First-principles data

compound & symmetry & functional & density of electronic states g(E) within roughly 0.2 eV on either side of the Fermi level [states/eV per atom] & average band velocity magnitude at EF [10⁵ m/s] \\
\hline
HgAlO2 & R-3m & PBEsol & 0.379 & 3.623 \\